DFT results

When YScAl2N4 (R3m) is calculated with DFT (r2SCAN), the computed band gap is 0.7 eV.